Computed values

formula & space group & case & functional & density of states within about 0.4 eV of the Fermi level [states/eV per atom] \\
\hline
AlLa9Sn2 & P4/mmm, #123 & neutral aluminum-on-tin antisite (Al_Sn), 24-atom cell & HSE06 hybrid DFT & 0.971 \\